First-principles data

RPBE on r2SCAN+rVV10 geometries predicts that FE Hf0.5Zr0.5O2(111) (Pca2_1) between (111)-oriented iridium plates with no voltage across them (6 cation planes thick, ordered alloy, fcc Ir strained to fit the film, abrupt single-domain model, polarization counted from cubic fluorite, with 1/2 N added for each outermost cation at its top interface, polarized toward the top interface) (remark: not checked against measurements; includes any change in the interface's reconstruction) has an excess-N formation energy E_f relative to the stoichiometric interface (μN from N2 at 0 K, uncorrected) of 0.67 eV per N added.
LDA on r2SCAN+rVV10 geometries predicts that a shorted metal-ferroelectric-metal structure of Pca2_1 ZrO2(001) with Ti-terminated TiN(111) as top and bottom electrodes (8 cation planes thick, rock-salt TiN strained to fit the film, abrupt single-domain model, polarization counted from cubic fluorite, with 1/2 N added for each outermost cation at its top interface, polarized toward the top interface) (remark: not checked against measurements; includes any change in the interface's reconstruction) has an excess-N formation energy E_f relative to the stoichiometric interface (μN from N2 at 0 K, uncorrected) of -4.22 eV per N added.